According to WC, Nb2LaKSe6 (space group P4/mmm, #123) (remark: doubtful: it includes the strain energy of another functional's geometry) has an energy of formation of -1.0 eV per atom.
According to GGA-PBEsol, cubic SnSrO3 (space group Pm-3m, #221) (remark: doubtful) has a hole mass (harmonic mean over directions) of 0.996 m_e.